Calculated properties

Q: What does LDA give for the (111) facet of α-Li2O (15.9 Å thick)?
A: The E_vac − E_CBM is 1.01 eV.

Task: estimate the r²SCAN result for the (11-20) surface of HgZnSSe [P3m1] (6.1 Å film).
Answer: E_vac − E_CBM 4.11 eV